Calculated properties

Compound  Symmetry  System  Functional  Remark  Result
GaAlAs2 (P-4m2) with Cd on 6.25% of the Al sites (6.8×10²⁰ cm⁻³)  -  ordered alloy, periodic array of neutral dopants, at the undoped r2SCAN lattice  r²SCAN  the same calculation in HSE06 missed its lab check  change in conductivity effective mass on including SOC (pristine host, rigid-band model, same hole density) 23 %
otherwise uncovered (110) surface of InP  -  reaction SiH3* → SiH2* + H* (decomposition of an adsorbed fragment; the group's H moves to a surface P atom that is three or more bonds from its site, and its Si atom bonds to a surface In atom that is two bonds from its site) at two bonded surface atoms (In-SiH3 and P-H), 1.47 nm² slab cell  rev-vdW-DF2//r2SCAN+rVV10  r2SCAN+rVV10 missed its lab check on barriers  energy barrier 1.30 eV; activation energy of the reverse reaction 0.73 eV
wurtzite Al0.67Sc0.33N(0001) capacitor with short-circuited Mo(110) electrodes  -  8 cation planes thick, ordered alloy with zigzag chains of the rarer cation, bcc Mo strained to fit the film, abrupt single-domain model, polarized from bottom to top, with one N vacancy in the outermost layer at the top interface, one per 83 Å², neutral cell, planes counted from the interface that the polarization points away from  r2SCAN+rVV10  not checked against measurements  out-of-plane component of the cation–anion relative polar displacement for cation layer 7 0.50 angstrom; out-of-plane component of the cation–anion relative polar displacement for cation layer 8 0.61 angstrom
amorphous SiO2 with 4.1 F atoms/nm²  -  P atom (bonded to 3 O and C) of intact adsorbed BuPO3H2, surface coverage 0.69 nm⁻²  r2SCAN ΔSCF on r2SCAN+rVV10 geometries  its lab check passed, but had no case like this; one small patch, and a learned potential made the glass; the surface is metastable, as it has a lower form  BE(P 2p3/2) relative to E_vac of the surface prior to adsorption (single-line experimental calibration) 140.92 eV
RuAl (ruthenium monoaluminide)  Pm-3m  random substitution of aluminum by tungsten, Al-site fraction 12%, overall site fraction 6.1/100  GGA-PBEsol  -  DOS at EF 0.65 states/(eV atom)
TiB2  P6/mmm  AlB2-type structure, in tension along [2-1-10], other stresses relaxed  RPBE  -  Cauchy stress at 1% tensile strain 5.90 GPa; Cauchy stress at 2.5% tensile strain 14.2 GPa; Cauchy stress at 5% tensile strain 26.6 GPa; Cauchy stress at 7.5% tensile strain 37.3 GPa; Cauchy stress at 10% tensile strain 46.3 GPa; Cauchy stress at 12.5% tensile strain 53.6 GPa
epi-Si0.5Ge0.5 on (001) Si with no strain relaxation  -  Ge vacancy (charge -2; 4.9 Å into the Si0.5Ge0.5 from the interface; nearest its centre are Si at 1.2 Å, Si at 2.1 Å and Ge at 2.1 Å) in a stack  PBEsol on HSE06 geometries  atoms' shifts narrowly missed their lab check; one small model of the interface  defect-induced Ge 2p BE shift without final-state effects (mean of 2 atoms 3.7 Å from the defect center) -0.32 eV; defect-induced initial-state Ge 2p core-level shift for one atom 3.8 Å from the defect center -0.34 eV; defect-induced Si 2p BE shift without final-state effects (mean of 2 atoms 3.8 Å from the defect center) -0.46 eV; defect-induced Si 2p BE shift without final-state effects (mean of 3 atoms 3.9 Å from the defect center) -0.49 eV; defect-induced initial-state Si 2p core-level shift for one atom 4.0 Å from the defect center -0.53 eV; defect-induced initial-state Si 2p core-level shift for one atom 4.5 Å from the defect center -0.36 eV
Si_Ta substitution in the TiN(001)/amorphous Ta2O5/TiN(001) sandwich containing 5.2 extra O per nm²  -  interface 1, 2.7 Å from the electrode's outermost plane, site bonded to 1 N and 6 O, 8.6×10¹³ /cm²  GGA-PBEsol  one site in one model  electrons donated by the defect to the electrode (Bader) -0.45; Q_Bader(Si) 3.22 e
ordered In0.75Al0.25As  P-43m  rhenium substituting for indium, atomically ordered alloy  G0W0@r2SCAN + r2SCAN+rVV10 relaxation energies  spin-orbit coupling matters here, and is left out; less sure for a partly filled d or f shell; not converged with the cell's size; not checked against measurements  (+1/0) defect level above the top of the valence band 0.62 eV
W(110), with half a layer of O in threefold hollows (2×1)  -  Cl atom (in Cl3Hf; bonded to Hf; one of 2 alike) of reacted HfCl4 (split into Cl3Hf (on O and W) and Cl (on W)), coverage 0.88 per nm²  PBEsol ΔSCF on r2SCAN+rVV10 geometries  not checked against measurements; other products may be lower  Cl 2p3/2 BE shift (after adding the work function of the surface without adsorbates, reference: Cl attached to Hf in HfCl4 vapor) -2.32 eV
wurtzite gallium(III) nitride  P63mc  complex formed by cadmium substituting for gallium and zinc substituting for gallium, most favourable atomic arrangement for each defect charge  HSE  the pair may not be bound; not checked against measurements  ΔEf (q = -2, EF = E_VBM) at a hydrostatic volume change ΔV/V0 = -1.5% 212 meV; ΔEf (q = -2, EF = E_VBM) at a hydrostatic volume change ΔV/V0 = +1.5% -209 meV; strain-induced shift in formation energy under -2% in-plane biaxial strain on (001), q = -2, EF = E_VBM 299 meV; strain-induced shift in formation energy under +2% in-plane biaxial strain on (001), q = -2, EF = E_VBM -623 meV; formation enthalpy change of the defect in charge state -2 with uniaxial loading along [100] to -1% strain, preferred orientation, Fermi energy at the valence-band edge -25 meV; formation enthalpy change of the defect in charge state -2 with uniaxial loading along [100] to +1% strain, preferred orientation, Fermi energy at the valence-band edge -133 meV
θ-aluminium oxide  -  oxygen monovacancy, O site in a shell of 3 Al, mean radius 1.83 Å, charge states +1 and 0 with net moments of 1 μB and 0 μB respectively, the 0 state being metastable  DD-r2SCAN + one-dimensional multiphonon theory with HSE06 coupling  one charge is never the lowest (negative U); other routes probably dominate; such values missed their lab check badly, and real capture can be far faster  electron capture cross-section σn at 300 K via direct multiphonon emission, defect charge q = +1 before capture 1.1e-20 cm²
reaction of H3O⁺(aq) with the SiGe model cluster GeH2(OH)-SiH3 that hydrolyzes the Ge–Si bond  -  3 additional explicit water molecules, 1 M etchant, associative pathway, not the lowest path found  PBE0-D3(BJ)/SMD//B3LYP-D4  this method missed its lab check; rough, as a constrained structure stands in for a saddle; probably too high, as the hydronium must stay beside the bond; ωB97M-V's barriers for Ge and SiGe are far above those from measured etch rates  Gibbs free energy barrier at 25 °C (largest rise from the reactants or any preceding minimum) 196.5 kJ mol⁻¹
α-stannous oxide  P4/nmm  complex formed by nitrogen substituting for oxygen and an oxygen monovacancy, charge -1, atom: Sn with 1 N at 2.15 Å and 2 O at 2.27 to 2.32 Å, 2.2 Å from the defect  r²SCAN  -  ground-state Bader charge of Sn 0.99 e; defect-induced change in the Bader charge on tin -0.33 e
H2O adsorbed on Ru(0001) precovered with 1.3 dmpd per nm²  -  1.59 nm² cell, dmpd: 2,4-dimethylpentadienyl  RPBE//rev-vdW-DF2  the same calculation in rev-vdW-DF2 missed its lab check on clean surfaces; the clean surface's cell may differ in width  change in adsorbate binding energy from the clean surface (positive = weakened, negative = strengthened) 0.09 eV
amorphous In-Zn-O with In:Zn = 1:2  -  O atom (bonded to 1 In and 3 Zn; 3.76 Å from the defect) (the lower in coupling of 2 such) at an O vacancy (charge 0; the missing O was bonded to 1 In and 3 Zn; nearest metals Zn at 1.7 Å, In at 2.4 Å, Zn at 2.4 Å, Zn at 2.7 Å and Zn at 3.0 Å)  r²SCAN  such values missed their lab check; a learned potential made the glass  nuclear quadrupole coupling constant C_Q of ¹⁷O 2.60 MHz; quadrupolar asymmetry 0.03
the gas-phase protolysis MoHCp(CO)3 + HI → MoHI(CO)3 + CpH  -  -  ωB97X-D3(BJ)  -  entropy of activation at 298 K and 1 bar (singlet pathway, from separated reactants) -148.4 J/(mol K); zero-point energy of the singlet transition state relative to the separated reactants 8.6 kJ mol⁻¹
rocksalt magnesia  -  complex formed by nitrogen substituting for oxygen and sodium substituting for magnesium, most favourable atomic arrangement for each defect charge  HSE  the supercell may bias an open shell's anisotropy; not checked against measurements  ΔEf (q = +3, EF = E_VBM) at a hydrostatic volume change ΔV/V0 = -1.5% 394 meV; ΔEf (q = +3, EF = E_VBM) at a hydrostatic volume change ΔV/V0 = +1.5% -393 meV; strain-induced change in formation energy of the defect in charge state +3 with the Fermi level at the valence band maximum, most favourable orientation, (001) biaxial strain of -2% 707 meV; strain-induced change in formation energy of the defect in charge state +3 with the Fermi level at the valence band maximum, most favourable orientation, (001) biaxial strain of +2% -747 meV; formation enthalpy change of the defect in charge state +3 with uniaxial loading along [110] to -1% strain, preferred orientation, Fermi energy at the valence-band edge 197 meV; formation enthalpy change of the defect in charge state +3 with uniaxial loading along [110] to +1% strain, preferred orientation, Fermi energy at the valence-band edge -106 meV
polar orthorhombic (Pca21) Hf0.5Zr0.5O2 with Si on 6.25% of the cation sites and uncompensated vacancies on 1.56% of the O sites  -  stress-free, one quasi-random Hf15Zr15Si2O63 cell, uniform polarization reversal with oxygen crossing the cation planes, through Pbcm  GGA-PBEsol  not checked against measurements  activation barrier for ferroelectric switching 183.6 meV per formula unit; end-point energy difference of the switching path (final minus initial) at fixed dopant arrangement 10.2 meV per formula unit; half the switched polarization along c 82.4 μC cm⁻²
ZnTe (zinc telluride)  F-43m  tensile axis ∥ [100], all other σij = 0  r²SCAN  not checked against measurements; in r2SCAN an instability sets in before the peak  engineering strain corresponding to the ideal tensile strength 42.5 %
MoCl5 on tetragonal MoSi2(112), Si-terminated, precovered with N(CH3)2 (3.2 nm⁻²)  -  simulation cell of 1.24 nm² in the surface plane  rev-vdW-DF2  this method missed its lab check on clean surfaces; an adsorbed state may be short-lived  change in adsorbate binding energy from the clean surface (positive = weakened, negative = strengthened) 1.07 eV
clean Cu(110) single-crystal surface  -  ordered monolayer of the phosphonic acid C12H27O3P (R-PO(OH)2 → RPO3H* + ½ H2, R = dodecyl)  r2SCAN+rVV10 on rev-vdW-DF2 geometries  not checked against measurements; a thicker slab binds a little more weakly; a small difference, which magnifies errors  differential reaction energy per molecule from 3.19 to 3.72 molecules/nm² (negative = favorable) -4.2 eV; differential reaction energy per molecule from 3.72 to 4.46 molecules/nm² (negative = favorable) -3.8 eV
bare Rh(111)  -  ordered monolayer of the phosphonic acid C7H9O3P (R-PO(OH)2 → RPO3H* + ½ H2, R = benzyl), 4.02 molecules per nm², 2 per cell  rev-vdW-DF2  -  ⟨N_bonds⟩ (molecule–surface) 2 per molecule; mean bond length between adsorbate O and surface Rh 2.13 angstrom
AlN(10-10) slab with each top Al terminated by a single NH2 and each top N by a single H  -  Al atom (bonded to 3 C, and to N of the surface) of intact adsorbed AlMe3, surface coverage 1.08 nm⁻²  PBEsol ΔSCF on r2SCAN+rVV10 geometries  its lab check passed, but had no case like this; its calibration, in a metal, may not carry over  BE(Al 2p3/2) relative to E_vac of the surface prior to adsorption (single-line experimental calibration) 76.15 eV
Si3H8* + Cl* → SiH3SiH2SiH2* + HCl* on Mo3Si(110) (Si termination, precovered with 8.9 Cl per nm²)  -  simulation cell of 1.35 nm² in the surface plane  harmonic transition-state theory on rev-vdW-DF2  this method missed its lab check on clean surfaces' barriers; the layer rearranges into a higher form than its reference, and a lower one may exist; the barrier may be too high, as the path starts above the reactants' lowest state  log10 k_fwd (s⁻¹ per site, unit coverages) at 200 °C -24.1; log10 k_fwd (s⁻¹ per site, unit coverages) at 300 °C -18.2; log10 k_fwd (s⁻¹ per site, unit coverages) at 400 °C -14.1
bixbyite Y2O3(111) fluorinated to 3.1 bridge-bonded F atoms nm⁻²  -  C atom (in CHO2; bonded to H and 2 O) of reacted HCOOH (split into CHO2 (on Y) and H (on O)), surface coverage 0.52 nm⁻²  HSE06 ΔSCF on r2SCAN+rVV10 geometries  not checked against measurements; other products may be lower; less sure, as electrons probably drifted into a level that the hole pulls down  C 1s core-level shift relative to C bonded to H and 2 O in gas-phase HCOOH -2.08 eV
In2O3 in the amorphous state  -  O atom (bonded to 3 In; 2.85 Å from the defect) at interstitial H (charge -1; as a hydroxyl; nearest metals In at 2.5 Å, In at 2.6 Å, In at 2.7 Å, In at 2.8 Å and In at 2.9 Å)  HSE06 on r2SCAN geometries  such values missed their lab check; a learned potential made the glass; it may ionize in a larger cell; metals trap two of the electrons, and in HSE06 such forms are almost never as stable as charge +1; includes a lasting rearrangement of the glass; the sign means little, as η is near 1  nuclear quadrupole coupling constant C_Q of ¹⁷O 4.96 MHz
beta-Si3N4 (0001) (clean surface)  -  N atom (bonded to N, and to N and Si of the surface) of intact adsorbed N2O, surface coverage 0.67 nm⁻²  r2SCAN on r2SCAN+rVV10 geometries  the surface is metastable, as it has a lower form  ground-state Bader charge of N -0.33 e
gas-phase reaction HfFI3 + HI → HfI4 + HF  -  -  PBE0-D3(BJ)//ωB97X-D3(BJ)  the same calculation in ωB97M-V missed its lab check on transition metals' reaction enthalpies  enthalpy change of the reaction at 298 K 28.7 kJ mol⁻¹
tetragonal (P42/nmc) ZrO2 with Al on 6.25% of the cation sites and H on 3.12% of the anion sites  -  stress-free, one quasi-random Zr30Al2O62H2 cell  HSE06 on r2SCAN+rVV10 geometries  not checked against measurements  computed bandgap energy (counting any defect levels) 5.55 eV
Ir(acac)(CO)2(ads) → Ir(CH3C(O)CC(CH3)O)(CO)2(ads) + H(ads) on Ir(111) at a preadsorbed Zn coverage of 15.5 nm⁻²  -  1.61 nm² cell, acac: acetylacetonate  r2SCAN+rVV10//rev-vdW-DF2  the same calculation in rev-vdW-DF2 missed its lab check on clean surfaces' barriers; it binds differently on the clean surface  change in apparent activation energy relative to the clean surface, both measured from the gas phase 4.12 eV
interstitial O at the coincidence interface of C54 TiSi2(001) with N-terminated wurtzite AlN(000-1)  -  1 solute per 0.79 nm², 4:9 surface-cell coincidence, twist 0.1°, AlN strain 2.5% and 1.9%, axes set so that a < b < c  r²SCAN  not checked against measurements; an idealized interface, with no sites tried inside the AlN  E_seg at the most stable site, relative to a bulk TiSi2 interstitial site (negative = bound) -2.87 eV